decomposition of surface-bound CNH₂ to surface-bound CNH and hydrogen adatom on Ru(101̄5) by r²SCAN+rVV10//rev-vdW-DF2 (remark: the same calculation in rev-vdW-DF2 missed its lab check) -> energy barrier for the surface reaction from the adsorbed initial state 0.83 eV
H loss from cyclo[CCCH₂CHCHCCHCH]* to the surface, giving cyclo[CCCHCHCCHCHCH]* + H*, on Rh(111) by r²SCAN+rVV10//rev-vdW-DF2 (remark: the same calculation in rev-vdW-DF2 missed its lab check; the slab's lower magnetic state isn't used) -> energy barrier for the surface reaction from the adsorbed initial state 0.64 eV
CCHCHC(a) → CHCHC(a) + C(a) on the iridium (111) surface by r²SCAN+rVV10//rev-vdW-DF2 (remark: the same calculation in rev-vdW-DF2 missed its lab check) -> energy barrier for the surface reaction from the adsorbed initial state 1.69 eV
the reaction MoO2Cl2* → MoO2Cl* + Cl* on Mo(110) precovered with 5.3 H per nm², 1.12 nm² cell by optB88-vdW//rev-vdW-DF2 (remark: the same calculation in rev-vdW-DF2 missed its lab check on clean surfaces' barriers; it may split as it lands) -> energy barrier for the surface reaction from the adsorbed initial state 0.46 eV
surface reaction CH₃C_ads → CH₂C_ads + H_ads on tetragonal MoSi₂(110) terminated by both Mo and Si atoms by optB88-vdW//rev-vdW-DF2 (remark: the same calculation in rev-vdW-DF2 missed its lab check) -> energy barrier for the surface reaction from the adsorbed initial state 0.62 eV
loss of SiI₂ from cyclo[C(CH₂CH₃)(SiI₂)CHCHCHCH](a) to give EtCp(a) + SiI₂(a) on NiSi (Ni/Si-terminated (111) surface) by optB88-vdW//rev-vdW-DF2 (remark: the same calculation in rev-vdW-DF2 missed its lab check) -> energy barrier for the surface reaction from the adsorbed initial state 0.51 eV
H transfer from adsorbed cyclo[CCHCH₂CHCHCHCHCH] to the Si-terminated IrSi(011) surface (indexed with b < a < c) to form adsorbed cyclo[CCCH₂CHCHCHCHCH] by RPBE//rev-vdW-DF2 -> energy barrier for the surface reaction from the adsorbed initial state 0.41 eV
Al(C₂H₅)₃* → Al(C₂H₅)₂* + C₂H₅* on C₂H₅-precovered, Al-terminated θ-CuAl₂(001) (6.2 C₂H₅/nm²), slab area 1.46 × 10⁻¹⁴ cm² per cell by rev-vdW-DF2 (remark: this method missed its lab check on clean surfaces' barriers; the surface itself rearranges; the layer rearranges into a higher form than its reference, and a lower one may exist) -> energy barrier for the surface reaction from the adsorbed initial state 2.24 eV, transition-state energy referenced to the vapour-phase reactant 1.63 eV
the reaction Al(EtCp)* → Al* + (EtCp)* on Al/Ni-terminated NiAl(110) by r²SCAN+rVV10//rev-vdW-DF2 (remark: the same calculation in rev-vdW-DF2 missed its lab check) -> energy barrier for the surface reaction from the adsorbed initial state 2.10 eV, transition-state energy referenced to the vapour-phase reactant -0.97 eV
reaction Ti(N(CH3)2)2(Cp)* → Ti(N(CH3)2)(Cp)* + N(CH3)2* on Si-terminated TiSi(210) (axes b < c < a) by optB88-vdW//rev-vdW-DF2 (remark: the same calculation in rev-vdW-DF2 missed its lab check) -> energy barrier for the surface reaction from the adsorbed initial state 0.37 eV
H–P bond cleavage in adsorbed PH, leaving H* and P*, on CoSi₂(111) with Si termination by RPBE//rev-vdW-DF2 -> energy barrier for the surface reaction from the adsorbed initial state 0.64 eV
the reaction Ru(Me-amd)(CO)* → Ru(Me-amd)* + CO* on Al-terminated RuAl(100), Me-amd: N,N'-dimethylacetamidinate by RPBE//rev-vdW-DF2 -> energy barrier for the surface reaction from the adsorbed initial state 2.12 eV
SiCl₂OC(CH₃)(CHC(CH₃)(O))* → SiClOC(CH₃)(CHC(CH₃)(O))* + Cl* on Si-terminated NiSi₂(111) by rev-vdW-DF2 (remark: this method missed its lab check) -> energy barrier for the surface reaction from the adsorbed initial state 0.64 eV